First-principles data

Compound & Symmetry & Method & Shortest Zn–Zn distance [Å] & Nearest-neighbour Ca–Zn distance [Å] & Nearest-neighbour Ba–Zn distance [Å] \\
\hline
BaCaZn10 & Pmmm & r2SCAN & 2.58 & 3.04 & 3.25 \\